Calculated properties

| crystal | space group | system | functional | remark | result |
|---|---|---|---|---|---|
| Na4AgCl5 | C2/m | Te-for-Cl substitution (Te_Cl) (site 2 of 3), 1/15 substitution | r²SCAN | - | net spin moment of the cell 1.002 μB; largest spin moment on one atom 0.454 μB |
| Cs2AgAs | Cmcm | neutral Ag-site vacancy (V_Ag), 32-site supercell | r²SCAN | - | net spin moment of the cell 1 μB; largest spin moment on one atom 0.223 μB |
| delafossite LaCuO2 | - | vanadium-for-Cu substitution, 1/8 substitution | mBEEF | - | net spin moment of the cell 2 μB |
| Ba4GaTaO8 | Cmmm | As-for-O substitution (As_O) (next to 1 Ga and 1 Ta), 1/24 substitution | GGA-PBEsol | - | net spin moment of the cell 1 μB; largest spin moment on one atom 0.321 μB |
| K8BC7 | C222 | closely spaced impurity pair | WC | - | net spin moment of the cell 2 μB; largest spin moment on one atom 0.850 μB |
| ordered ZnS0.5Se0.375Te0.125 | Pmm2 | neutral Zn-site vacancy (V_Zn) (site 4 of 5), 32-site supercell | GGA-PBEsol | doubtful | net spin moment of the cell 0.332 μB; largest spin moment on one atom 0.075 μB |
| Sr2CoTaO6 | Fm-3m | Mn substituting for Co, 1 in 4 | r²SCAN | - | net spin moment of the cell 14 μB; largest spin moment on one atom 2.956 μB |
| ScInGaN3 | Cc | neutral In-site vacancy (V_In), 36-site supercell | LDA | - | net spin moment of the cell 3.001 μB; largest spin moment on one atom 0.464 μB |
| La5NO2S4 | P-1 | Si-for-N substitution (Si_N), 1/4 substitution | r²SCAN | - | net spin moment of the cell 1 μB; largest spin moment on one atom 0.391 μB |
| SrSiO3 | Pm-3m | Ir substituting for Si, 25% Ir | GGA-PBEsol | - | net spin moment of the cell 1 μB; largest spin moment on one atom 0.421 μB |
| ordered CdS0.8Se0.2 | I-4 | neutral Cd-site vacancy (V_Cd) (next to 4 S), 30-site supercell | GGA-PBEsol | doubtful | net spin moment of the cell 0.448 μB; largest spin moment on one atom 0.041 μB |
| Zn4P6N12O | I-43m | Sb-for-Zn substitution (Sb_Zn), 1/8 substitution | r²SCAN | - | net spin moment of the cell 1 μB; largest spin moment on one atom 0.215 μB |
| FePt2Ni | P4/mmm | In-for-Ni substitution (In_Ni), 1/8 substitution | GGA-PBEsol | doubtful | net spin moment of the cell 36.19 μB |
| SrMg2H6 | P-31m | Au substituting for Mg, 1 in 6 | AM05 | - | net spin moment of the cell 1 μB; largest spin moment on one atom 0.219 μB |
| TaRu2In | P4/mmm | Ge substituting for In, 1 in 8 | GGA-PBEsol | doubtful | net spin moment of the cell 0.283 μB; largest spin moment on one atom 0.017 μB |
| CsH6AsC2Se2 | C2/c | Ge substituting for As, 1 in 4 | TASK | - | net spin moment of the cell 1 μB; largest spin moment on one atom 0.233 μB |
| MoGeO4 | I41md | neutral Ge-on-Mo antisite (Ge_Mo), 24-site supercell | HSE12 | - | net spin moment of the cell 6 μB; largest spin moment on one atom 1.313 μB |
| MgO | - | Ga-for-Mg substitution (Ga_Mg), doped with 3.7% gallium | vdW-DF-cx | doubtful | net spin moment of the cell 0.926 μB; largest spin moment on one atom 0.313 μB |
| In4Sn3O12 | P1 | Hg-for-In substitution (Hg_In) (site 3 of 4), 1/8 substitution | GGA-PBEsol | - | net spin moment of the cell 1 μB; largest spin moment on one atom 0.228 μB |
| SrB2S4 | Cc | Cl-for-S substitution (Cl_S) (site 2 of 4), 1/24 substitution | r2SCAN+D4 | - | net spin moment of the cell 1 μB; largest spin moment on one atom 0.266 μB |
| ordered Hf0.2Zr0.8Se2 | C2/m | neutral Se-site vacancy (V_Se) (site 1 of 5), 30-site supercell | BEEF-vdW | doubtful | net spin moment of the cell 0.390 μB; largest spin moment on one atom 0.053 μB |
| MnGa4 | Im-3m | Pt substituting for Mn, 1 in 8 | r2SCAN+rVV10 | doubtful | net spin moment of the cell 1.621 μB |
| α-Cu3V2O8 | - | Mn-for-Cu substitution (Mn_Cu) (4-fold site), 1/6 substitution | r²SCAN | - | net spin moment of the cell 8 μB; largest spin moment on one atom 3.387 μB |
| Cd6S5Se | P1 | P-for-S substitution (P_S) (site 5 of 5), 1/10 substitution | r²SCAN | doubtful: the moment doesn't fit the electron count, so bands are partly filled on this k-mesh | net spin moment of the cell 0.883 μB; largest spin moment on one atom 0.217 μB |
| BaNi4O8 | R-3m | W-for-Ni substitution (W_Ni) (site 1 of 2), doped with 6.25% tungsten | r2SCAN+rVV10 | - | net spin moment of the cell 10 μB; largest spin moment on one atom 0.998 μB |
| Mg2V2O7 | C2/c | Cu-for-Mg substitution (Cu_Mg), 1/8 substitution | r2SCAN+D3(BJ) | - | net spin moment of the cell 1 μB; largest spin moment on one atom 0.689 μB |
| GeO2 | Ama2 | Bi-for-Ge substitution (Bi_Ge), 1/12 substitution | r2SCAN+rVV10 | - | net spin moment of the cell 1 μB; largest spin moment on one atom 0.281 μB |
| ordered CdSe0.75Te0.25 | Amm2 | neutral Cd-site vacancy (V_Cd) (next to 4 Se), 32-site supercell | r2SCAN+D4 | doubtful: the moment doesn't fit the electron count, so bands are partly filled on this k-mesh | net spin moment of the cell 0.515 μB; largest spin moment on one atom 0.087 μB |
| Ba2CrO3F | P4/nmm | neutral Ba-site vacancy (V_Ba) (next to 9 O), 28-site supercell | HLE16 | - | net spin moment of the cell 10.01 μB; largest spin moment on one atom 3.229 μB |
| Ti3VO8 | P2/m | N-for-O substitution (N_O) (site 4 of 4), 1/32 substitution | r²SCAN | - | net spin moment of the cell 3 μB; largest spin moment on one atom 0.850 μB |
| NaAsS2 | Cc | Cl substituting for S (4-fold site), 1 in 16 | PBEsol+SOC | - | net spin moment of the cell 0.996 μB; largest spin moment on one atom 0.260 μB; largest orbital moment on one atom, in size 0.005 μB |
| rock-salt SrO | Fm-3m | Bi-for-Sr substitution (Bi_Sr), 1/16 substitution | HSE | doubtful | net spin moment of the cell 0.250 μB; largest spin moment on one atom 0.071 μB |